According to r2SCAN+rVV10, 4.5 nm⁻² HF adsorbed on β-Si3N4(10-10) with 4.5 nm⁻² NH2 and 4.5 nm⁻² NH (1.32 nm² cell) has a mean Bader charge before the modification (surface N bonded to 1 H of the added atoms) of -1.57 e and a mean Bader charge after the modification (surface N bonded to 1 H of the added atoms) of -1.12 e.
At the r2SCAN+rVV10 level, the AlN (0001) face bearing H2O on one in four first-layer Al atoms and OH on all the others, once it has adsorbed 4.0 HCl/nm² (1.00 nm² cell) (remark: a rebuilt layer, which a real surface needn't reach; the polar slab has an unscreened field; the starting surface has a lower form) shows a mean Bader charge before the modification (lifted surface O bonded to 1 H of the added atoms) of -1.43 e and a mean Bader charge after the modification (lifted surface O bonded to 1 H of the added atoms) of -1.21 e.
According to r2SCAN+rVV10, initially bare Ir(100), after adsorbing 20.4 F per nm² (1.18 nm² cell) (remark: a rebuilt layer, which a real surface needn't reach) has a mean Bader charge before the modification (lifted surface Ir bonded to 6 F of the added atoms) of -0.06 e and a mean Bader charge after the modification (lifted surface Ir bonded to 6 F of the added atoms) of 2.46 e.
At the r2SCAN+rVV10 level, Br adsorbed on clean Al(100), coverage 0.8 nm⁻² (1.27 nm² cell) shows a mean Bader charge before the modification (surface Al bonded to 1 Br of the added atoms) of 0.00 e, a mean Bader charge after the modification (surface Al bonded to 1 Br of the added atoms) of 0.35 e, a mean length of the intact back bonds to Al before the modification (surface Al bonded to 1 Br of the added atoms) of 2.840 Å and a mean length of the intact back bonds to Al after the modification (surface Al bonded to 1 Br of the added atoms) of 2.869 Å.
At the r2SCAN+rVV10 level, initially bare Cu2O(111), after adsorbing 9.7 HCl per nm² (1.24 nm² cell) (remark: a rebuilt layer, which a real surface needn't reach) shows a mean Bader charge before the modification (surface O bonded to 1 H of the added atoms) of -1.11 e, a mean Bader charge after the modification (surface O bonded to 1 H of the added atoms) of -1.21 e, a mean length of the intact back bonds to Cu before the modification (surface O bonded to 1 H of the added atoms) of 1.837 Å and a mean length of the intact back bonds to Cu after the modification (surface O bonded to 1 H of the added atoms) of 1.883 Å.
According to r2SCAN+rVV10, pristine rutile SnO2(110) after adsorption of 3.1 HBr/nm² (1.29 nm² cell) (remark: sensitive to the slab's thickness) has a mean Bader charge before the modification (surface O bonded to 1 H of the added atoms) of -1.22 e, a mean Bader charge after the modification (surface O bonded to 1 H of the added atoms) of -1.26 e, a mean length of the intact back bonds to Sn before the modification (surface O bonded to 1 H of the added atoms) of 1.978 Å and a mean length of the intact back bonds to Sn after the modification (surface O bonded to 1 H of the added atoms) of 2.105 Å.
At the r2SCAN+rVV10 level, 7.5 F/nm² adsorbed on the initially bare 4H-SiC (11-20) surface (1.07 nm² cell) shows a mean Bader charge before the modification (surface Si bonded to 1 F of the added atoms) of 2.75 e, a mean Bader charge after the modification (surface Si bonded to 1 F of the added atoms) of 3.07 e, a mean length of the intact back bonds to C before the modification (surface Si bonded to 1 F of the added atoms) of 1.792 Å and a mean length of the intact back bonds to C after the modification (surface Si bonded to 1 F of the added atoms) of 1.848 Å.
According to r2SCAN+rVV10, bare TiO2-terminated tetragonal SrTiO3(001) after adsorption of 5.0 HF per nm² (1.21 nm² cell) (remark: a rebuilt layer, which a real surface needn't reach) has a mean Bader charge before the modification (surface Sr bonded to 1 F of the added atoms) of 1.62 e, a mean Bader charge after the modification (surface Sr bonded to 1 F of the added atoms) of 1.63 e, a mean length of the intact back bonds to O before the modification (surface Sr bonded to 1 F of the added atoms) of 2.691 Å and a mean length of the intact back bonds to O after the modification (surface Sr bonded to 1 F of the added atoms) of 2.708 Å.
According to r2SCAN+rVV10, H-terminated Si(110) (one H per top Si atom) with 0.8 H per nm² replaced by I (1.25 nm² cell) has a mean Bader charge before the modification (surface Si bonded to 1 I of the added atoms) of 0.67 e, a mean Bader charge after the modification (surface Si bonded to 1 I of the added atoms) of 0.25 e, a mean length of the intact back bonds to Si before the modification (surface Si bonded to 1 I of the added atoms) of 2.346 Å and a mean length of the intact back bonds to Si after the modification (surface Si bonded to 1 I of the added atoms) of 2.344 Å.
At the r2SCAN+rVV10 level, H-covered NbN(100) at a coverage of 15.5 H atoms/nm², starting from the clean surface (0.78 nm² cell) (remark: a rebuilt layer, which a real surface needn't reach) shows a mean Bader charge before the modification (surface Nb bonded to 1 H of the added atoms) of 1.75 e, a mean Bader charge after the modification (surface Nb bonded to 1 H of the added atoms) of 1.73 e, a mean length of the intact back bonds to N before the modification (surface Nb bonded to 1 H of the added atoms) of 2.200 Å and a mean length of the intact back bonds to N after the modification (surface Nb bonded to 1 H of the added atoms) of 2.215 Å.
At the r2SCAN+rVV10 level, initially bare Ru(10-10), after adsorbing 6.5 I per nm² (0.92 nm² cell) (remark: its electronic state is in doubt; r2SCAN+rVV10's magnetism here may be an artefact) shows a mean Bader charge before the modification (surface Ru bonded to 1 I of the added atoms) of -0.04 e, a mean Bader charge after the modification (surface Ru bonded to 1 I of the added atoms) of 0.06 e, a mean length of the intact back bonds to Ru before the modification (surface Ru bonded to 1 I of the added atoms) of 2.635 Å and a mean length of the intact back bonds to Ru after the modification (surface Ru bonded to 1 I of the added atoms) of 2.636 Å.
According to r2SCAN+rVV10, F-covered ZrN(100) at a coverage of 28.6 F atoms/nm², starting from the clean surface (0.84 nm² cell) (remark: a rebuilt layer, which a real surface needn't reach; its electronic state is in doubt; the slab may be too thin) has a mean Bader charge before the modification (lifted surface Zr bonded to 6 F of the added atoms) of 1.99 e and a mean Bader charge after the modification (lifted surface Zr bonded to 6 F of the added atoms) of 2.85 e.
At the r2SCAN+rVV10 level, initially clean, siloxane-terminated α-quartz SiO2(0001) with 1.4 O/nm² replaced by Cl (2 Cl per O) (1.44 nm² cell) (remark: a rebuilt layer, which a real surface needn't reach) shows a mean Bader charge before the modification (lifted surface Si bonded to 1 Cl of the added atoms) of 3.35 e, a mean Bader charge after the modification (lifted surface Si bonded to 1 Cl of the added atoms) of 3.29 e, a mean length of the intact back bonds to O before the modification (lifted surface Si bonded to 1 Cl of the added atoms) of 1.606 Å and a mean length of the intact back bonds to O after the modification (lifted surface Si bonded to 1 Cl of the added atoms) of 1.624 Å.
According to r2SCAN+rVV10, Cl adsorbed on clean Pd(100), coverage 19.8 nm⁻² (1.21 nm² cell) (remark: a rebuilt layer, which a real surface needn't reach; its electronic state is in doubt; r2SCAN+rVV10's magnetism here may be an artefact) has a mean Bader charge before the modification (surface Pd bonded to 1 Cl of the added atoms) of 0.01 e, a mean Bader charge after the modification (surface Pd bonded to 1 Cl of the added atoms) of 0.14 e, a mean length of the intact back bonds to Pd before the modification (surface Pd bonded to 1 Cl of the added atoms) of 2.747 Å and a mean length of the intact back bonds to Pd after the modification (surface Pd bonded to 1 Cl of the added atoms) of 2.762 Å.
According to r2SCAN+rVV10, F-covered GaAs(110) at a coverage of 5.9 F atoms/nm², starting from the clean surface (1.35 nm² cell) (remark: a rebuilt layer, which a real surface needn't reach) has a mean Bader charge before the modification (surface Ga bonded to 1 F of the added atoms) of 0.70 e, a mean Bader charge after the modification (surface Ga bonded to 1 F of the added atoms) of 1.01 e, a mean length of the intact back bonds to As before the modification (surface Ga bonded to 1 F of the added atoms) of 2.438 Å and a mean length of the intact back bonds to As after the modification (surface Ga bonded to 1 F of the added atoms) of 2.454 Å.
At the r2SCAN+rVV10 level, initially bare wurtzite ZnO(10-10), after adsorbing 11.9 H per nm² (1.34 nm² cell) (remark: a rebuilt layer, which a real surface needn't reach) shows a mean Bader charge before the modification (lifted surface Zn bonded to 2 H of the added atoms) of 1.24 e, a mean Bader charge after the modification (lifted surface Zn bonded to 2 H of the added atoms) of 1.10 e, a mean length of the intact back bonds to O before the modification (lifted surface Zn bonded to 2 H of the added atoms) of 1.888 Å and a mean length of the intact back bonds to O after the modification (lifted surface Zn bonded to 2 H of the added atoms) of 1.961 Å.
According to r2SCAN+rVV10, the fluorinated (110) face of rutile-phase GeO2 with, per square nanometer, 5.6 terminal and 5.6 bridging fluorine atoms and an additional 7.5 adsorbed HF (1.07 nm² cell) (remark: a rebuilt layer, which a real surface needn't reach; sensitive to the slab's thickness) has a mean Bader charge before the modification (lifted surface O bonded to 2 H of the added atoms) of -1.29 e, a mean Bader charge after the modification (lifted surface O bonded to 2 H of the added atoms) of -1.21 e, a mean length of the intact back bonds to Ge before the modification (lifted surface O bonded to 2 H of the added atoms) of 1.863 Å and a mean length of the intact back bonds to Ge after the modification (lifted surface O bonded to 2 H of the added atoms) of 1.912 Å.
According to r2SCAN+rVV10, N-covered Ge(100) at 6.3 N atoms/nm², starting from the clean p(2×2) buckled-dimer surface (1.28 nm² cell) (remark: a rebuilt layer, which a real surface needn't reach) has a mean Bader charge before the modification (lifted surface Ge bonded to 3 N of the added atoms) of 0.03 e and a mean Bader charge after the modification (lifted surface Ge bonded to 3 N of the added atoms) of 1.08 e.
According to r2SCAN+rVV10, initially bare NiSi(010), in the setting Pnma, whose b is the shortest axis, after adsorbing 10.6 O per nm² (1.13 nm² cell) (remark: a rebuilt layer, which a real surface needn't reach; the starting surface has a lower form) has a mean Bader charge before the modification (surface Si bonded to 3 O of the added atoms) of 0.29 e, a mean Bader charge after the modification (surface Si bonded to 3 O of the added atoms) of 2.65 e, a mean length of the intact back bonds to Ni before the modification (surface Si bonded to 3 O of the added atoms) of 2.412 Å and a mean length of the intact back bonds to Ni after the modification (surface Si bonded to 3 O of the added atoms) of 2.544 Å.
At the r2SCAN+rVV10 level, F adsorbed on clean Au(100), coverage 23.8 nm⁻² (1.34 nm² cell) (remark: a rebuilt layer, which a real surface needn't reach) shows a mean Bader charge before the modification (lifted surface Au bonded to 4 F of the added atoms) of -0.05 e, a mean Bader charge after the modification (lifted surface Au bonded to 4 F of the added atoms) of 1.54 e, a mean length of the intact back bonds to Au before the modification (lifted surface Au bonded to 4 F of the added atoms) of 2.900 Å and a mean length of the intact back bonds to Au after the modification (lifted surface Au bonded to 4 F of the added atoms) of 3.587 Å.
At the r2SCAN+rVV10 level, S-covered NiAl(110) at a coverage of 13.0 S atoms/nm², starting from the clean surface (0.92 nm² cell) (remark: a rebuilt layer, which a real surface needn't reach; r2SCAN+rVV10's magnetism here may be an artefact) shows a mean Bader charge before the modification (surface Ni bonded to 1 S of the added atoms) of -1.77 e, a mean Bader charge after the modification (surface Ni bonded to 1 S of the added atoms) of -0.99 e, a mean length of the intact back bonds to Al before the modification (surface Ni bonded to 1 S of the added atoms) of 2.465 Å and a mean length of the intact back bonds to Al after the modification (surface Ni bonded to 1 S of the added atoms) of 2.521 Å.
At the r2SCAN+rVV10 level, reconstructed hydroxylated hexagonal La2O3(0001) with OH groups after adsorption of 5.0 HF/nm² (1.20 nm² cell) (remark: a rebuilt layer, which a real surface needn't reach) shows a mean Bader charge before the modification (surface La bonded to 1 H of the added atoms) of 2.09 e, a mean Bader charge after the modification (surface La bonded to 1 H of the added atoms) of 2.14 e, a mean length of the intact back bonds to O before the modification (surface La bonded to 1 H of the added atoms) of 2.490 Å and a mean length of the intact back bonds to O after the modification (surface La bonded to 1 H of the added atoms) of 2.535 Å.
At the r2SCAN+rVV10 level, initially bare Ag(100), after adsorbing 6.0 F per nm² (1.33 nm² cell) shows a mean Bader charge before the modification (surface Ag bonded to 2 F of the added atoms) of -0.02 e, a mean Bader charge after the modification (surface Ag bonded to 2 F of the added atoms) of 0.32 e, a mean length of the intact back bonds to Ag before the modification (surface Ag bonded to 2 F of the added atoms) of 2.870 Å and a mean length of the intact back bonds to Ag after the modification (surface Ag bonded to 2 F of the added atoms) of 2.879 Å.